formula; method; bulk modulus in the Reuss approximation at 300 K calculated with the PBEsol functional [GPa]
NaCl-type tin arsenide; PBEsol, Reuss's bound at 300 K; 68
NaCl-type ThGe; PBEsol, Reuss's bound at 300 K; 92